First-principles data

Formula	Symmetry	System	Functional	Remark	Result
zinc-blende GaP	-	substitutional Te impurity at the P site paired with a P-site vacancy (Te$_{P}$–V$_{P}$), charge state +1, total spin 1/2, approximate point group C1	HSE06 hybrid DFT	this charge is never the stable one	total spin population on the Ga atoms 0.67 electrons; total spin population on the P atoms 0.32 electrons; total spin population on the Te atoms 0.01 electrons
β-Ga$_{2}$O$_{3}$	#12	substitutional Ti impurity at the Ga site paired with a native O interstitial (Ti$_{Ga}$–O$_{i}$), q = 0, S = 1/2, 6-fold coordinated Ga site with a mean O–Ga distance of 2.00 Å, approximate C1 symmetry	HSE06 hybrid DFT	this charge is never the stable one	total spin population on the Ga atoms -0.02 electrons; total spin population on the O atoms 1.04 electrons; total spin population on the Ti atoms -0.03 electrons
alpha-quartz SiO$_{2}$	#154	substitutional Ga impurity at the Si site paired with a substitutional Ge impurity at the Si site (Ga$_{Si}$–Ge$_{Si}$), q = +1, S = 1, approximate C1 symmetry	HSE06 hybrid DFT	-	total spin population on the Ga atoms -0.01 electrons; total spin population on the Ge atoms -0.01 electrons; total spin population on the O atoms 2.04 electrons; total spin population on the Si atoms -0.02 electrons
wurtzite GaN	#186	substitutional Ge impurity at the Ga site paired with a native N interstitial (Ge$_{Ga}$–N$_{i}$), charge state +1, total spin 1/2, approximate point group C1	HSE06 hybrid DFT	-	total spin population on the Ga atoms 0.04 electrons; total spin population on the Ge atoms 0.02 electrons; total spin population on the N atoms 0.94 electrons
ordered Hf$_{0.5}$Zr$_{0.5}$O$_{2}$	#7	substitutional Ga impurity at the Hf site paired with a substitutional Ti impurity at the Hf site (Ga$_{Hf}$–Ti$_{Hf}$), spin-1/2 center of approximate C1 symmetry in the 0 charge state, polar o-phase, Hf and Zr ordered on alternate (001) planes	HSE06 hybrid DFT	a lower, rearranged state exists	total spin population on the Ga atoms 0.00 electrons; total spin population on the Hf atoms -0.01 electrons; total spin population on the O atoms 1.05 electrons; total spin population on the Ti atoms -0.04 electrons; total spin population on the Zr atoms -0.01 electrons
MgO	#225	substitutional Ga impurity at the Mg site paired with a substitutional Ti impurity at the Mg site (Ga$_{Mg}$–Ti$_{Mg}$), q = 0, S = 1/2, approximately C_2v symmetry	r²SCAN on HSE06 geometries	this charge is never the stable one	total spin population on the Ga atoms -0.05 electrons; total spin population on the Mg atoms 0.02 electrons; total spin population on the O atoms 0.06 electrons; total spin population on the Ti atoms 0.97 electrons
monoclinic ZrO2	P21/c	Ga on Zr's site next to Sc on Zr's site, charge -1, spin 1/2, about C1 symmetry	DD-PBE0 on HSE06 geometries	this charge is never the stable one	total spin population on the Ga atoms -0.01 electrons; total spin population on the O atoms 1.03 electrons; total spin population on the Sc atoms -0.01 electrons; total spin population on the Zr atoms -0.02 electrons
bixbyite In$_{2}$O$_{3}$	#206	substitutional Ga impurity at the In site paired with a substitutional N impurity at the O site (Ga$_{In}$–N$_{O}$), q = +2, S = 1/2, 6-fold coordinated In site with a mean O–In distance of 2.19 Å, approximate C1 symmetry	r²SCAN on HSE06 geometries	-	total spin population on the Ga atoms 0.00 electrons; total spin population on the In atoms 0.02 electrons; total spin population on the N atoms 0.70 electrons; total spin population on the O atoms 0.28 electrons